orthorhombic Sm2Pd5Cu5(120) surface in Pmmm, orthorhombic / DFT (r2SCAN) / surface energy: 1.49 J/m2
CaCrTi(PO4)3 in R3c, (10-14) surface / r2SCAN+U / surface energy: 0.84 J/m2